Simulation summary

| crystal | symmetry | theory | result |
|---|---|---|---|
| Ti₄Mo₃Ga | Pmmm | r²SCAN | mean Bader charge (Ti) 1.11 e; mean Bader charge (Mo) -1.12 e; mean Bader charge (Ga) -1.09 e |
| Sr₂GaSnAs | P2₁/m | r²SCAN+rVV10 | mean Bader charge (Sr) 1.41 e; mean Bader charge (Ga) -0.15 e; mean Bader charge (Sn) -1.11 e; mean Bader charge (As) -1.57 e |
| Sc₂Pd₄GaSi | Amm2 | r²SCAN | mean Bader charge (Sc) 1.65 e; mean Bader charge (Pd) -0.94 e; mean Bader charge (Ga) 0.15 e; mean Bader charge (Si) 0.29 e |
| Ti₂Ni₂Ga | P4₂/mnm | r²SCAN | mean Bader charge (Ti) 1.38 e; mean Bader charge (Ni) -1.17 e; mean Bader charge (Ga) -0.42 e |
| Li₆UO₆ | R-3m | r²SCAN | mean Bader charge (Li) 0.89 e; mean Bader charge (U) 2.95 e; mean Bader charge (O) -1.38 e |
| Y₃Co₂Al₇ | R-3m | r²SCAN | mean Bader charge (Y) 1.47 e; mean Bader charge (Co) -2.82 e; mean Bader charge (Al) 0.18 e |
| Sc₃OsAl₃Si₂ | P-62m | r²SCAN | mean Bader charge (Sc) 1.55 e; mean Bader charge (Os) -4.62 e; mean Bader charge (Al) 1.64 e; mean Bader charge (Si) -2.48 e |
| Cs₂Pu₃O₆ | C2/m | r²SCAN+U | mean Bader charge (Cs) 0.82 e; mean Bader charge (Pu) 2.14 e; mean Bader charge (O) -1.34 e |
| monoclinic AlNbO4 | C2/m | r²SCAN | mean Bader charge (Al) 2.60 e; mean Bader charge (Nb) 2.84 e; mean Bader charge (O) -1.36 e |
| NaInNpS₄ | Imma | r²SCAN+rVV10 | mean Bader charge (Na) 0.85 e; mean Bader charge (In) 1.46 e; mean Bader charge (Np) 2.08 e; mean Bader charge (S) -1.10 e |
| C30H18CuN2O8Re2S10 | P-1 | r²SCAN+rVV10 | mean Bader charge (N) -1.29 e; mean Bader charge (H) 0.11 e; mean Bader charge (Cu) 0.72 e; mean Bader charge (Re) 2.89 e; mean Bader charge (C) -0.05 e; mean Bader charge (O) -0.95 e |
| Y2RhAgC | P4/mmm | r²SCAN | mean Bader charge (Y) 1.74 e; mean Bader charge (Rh) -0.69 e; mean Bader charge (Ag) -1.29 e; mean Bader charge (C) -1.49 e |
| La₅Si₂As | I4/mcm | r²SCAN | mean Bader charge (La) 1.02 e; mean Bader charge (Si) -1.63 e; mean Bader charge (As) -1.83 e |
| CaY5 | P-62m | r²SCAN | mean Bader charge (Ca) 1.09 e; mean Bader charge (Y) -0.19 e |
| Hf₃GeO₈ | P-43m | r²SCAN | mean Bader charge (Hf) 2.75 e; mean Bader charge (Ge) 2.50 e; mean Bader charge (O) -1.34 e |
| Sc₃TlC | Pm-3m | r²SCAN | mean Bader charge (Sc) 1.57 e; mean Bader charge (Tl) -2.35 e; mean Bader charge (C) -2.38 e |